compound, case, theory, remark, ⁶⁷Zn NQCC (C_Q) [MHz], EFG asymmetry parameter η
amorphous Ga-Zn oxide (Ga:Zn = 1:2), "Zn atom (with a share of the trapped electrons; neighbours O at 1.97, 2.09 and 2.10 Å; nearest metal Zn at 2.43 Å; 1.48 Å from the defect) at an O vacancy with one H 2.6 Å away (charge -1; as H on metal; the missing O was bonded to 4 Zn; the metals nearest to the vacant site are Zn at 1.5 Å, Zn at 1.6 Å, Zn at 1.8 Å, Zn at 2.1 Å and Zn at 3.5 Å)", DFT-r2SCAN, "such values missed their lab check; a learned potential made the glass; metals trap two of the electrons, and in HSE06 such forms are almost never as stable as charge +1; the sign means little, as η is near 1", -16.9, 0.97